Calculated properties

Q: What does PBEsol at r2SCAN's lattice give for Au on Si's site next to interstitial H in diamond cubic Si [Fd-3m] (charge -1, C1 but nearly Cs symmetry)?
A: The d(H–Au) at the defect (64-atom host supercell, 1 k-point) is 1.647 Å.